* Cu1 Ga1 La1 in P-62m, #189, (10-10) face, 6.1 Å slab: HSE06 computed bandgap 0.00 eV